Simulation summary

TiAlNb5Ru7 (#38)
functional: PET-OMat-S (machine-learned potential)
remark: without LO-TO splitting
top optical phonon: 322 cm⁻¹